Simulation summary

Within DFT-LDA, Hg2PI (No. 156) (in the Cd2PI lattice) is found to have an average DOS within approximately ±0.2 eV of the Fermi level of 0.077 states/eV per atom. Within PBE+D3(BJ), PbCdO2 (No. 51) (remark: doubtful) is found to have an average DOS within approximately ±0.2 eV of the Fermi level of 0.059 states/eV per atom. NbMoRuCo (No. 47) ((001) in-plane biaxial strain of +2.4%) was studied in DFT (PBEsol), where its average DOS within approximately ±0.2 eV of the Fermi level equals 1.177 states/eV per atom, its Fermi-surface average of vF equals 4.095 10⁵ m/s and its direction-averaged in-plane stress σip (positive for tension) equals 3.988 GPa. GeSi3C6 (Cm) (-1% biaxial strain in the (001) plane) was studied in AM05, where its average DOS within approximately ±0.2 eV of the Fermi level equals 0.166 states/eV per atom. Within DFT (PBE), Pb2SnHgTe4 (P4/mmm) is found to have an average DOS within approximately ±0.2 eV of the Fermi level of 0.279 states/eV per atom. PtSTe (No. 160) was studied in r²SCAN+D3(BJ) (remark: doubtful), where its average DOS within approximately ±0.2 eV of the Fermi level equals 0.293 states/eV per atom. Within AM05, Ni2AlGe (No. 225) is found to have an average DOS within approximately ±0.2 eV of the Fermi level of 0.344 states/eV per atom and a Fermi-surface average of vF of 7.090 10⁵ m/s. TaSSe (P-6m2) was studied in rev-vdW-DF2, where its average DOS within approximately ±0.2 eV of the Fermi level equals 0.788 states/eV per atom.